First-principles data

Crystal  Case  Theory  Remark  Result
otherwise H-covered Si(110)  band of the bend of SiH bonded to three Si (6 modes per cell) at the reacting site before the step SiHCl3(g) → SiCl3* + H* (at two bonded surface atoms (bare Si and bare Si)), 1.3 nm² cell  PBEsol  -  harmonic wavenumber (intensity-weighted mean) 588 cm-1
amorphous SiO₂ with a surface OH density of 4.1 nm⁻²  band of the torsion of OH bonded to Si (the higher in wavenumber of 2 such; one mode per cell) at the reacting site after the step O-H* + HfCl4 → O-HfCl3* + HCl, in-plane cell area of 1.5 nm²  rev-vdW-DF2  such values missed their lab check in r2SCAN+rVV10; one small patch, and a learned potential made the glass; the product may have lower forms; less sure, as it couples to atoms that were held  harmonic wavenumber 602 cm-1